Task: estimate the RPBE//r2SCAN+rVV10 result for the reaction GeH3CH3(g) → GeH2CH3* + H* (dissociative adsorption) at two neighbouring rebonded atoms at a step's foot (bare Si and bare Si) on otherwise H-covered Si(001)-2×1 with rebonded SB steps (4.73 nm² cell) (remark: not checked against measurements).
Answer: binding energy before reaction (negative if bound) 0.08 eV and reaction energy from separated reactants to product -2.16 eV

Task: estimate the ωB97M-V//r2SCAN+rVV10 result for the reaction O-H* + SiPh(OMe)3 → O-Si(OMe)3* + C6H6 (first ligand exchange) on hydroxylated α-cristobalite SiO2(101) with 4.9 single silanols per nm² (1.63 nm² surface cell) (remark: not checked against measurements).
Answer: binding energy before reaction (negative if bound) -1.17 eV, reaction energy from separated reactants to separated products -2.02 eV, reaction energy from separated reactants to adsorbed products, before desorption -2.27 eV and E_des of the gaseous product 0.26 eV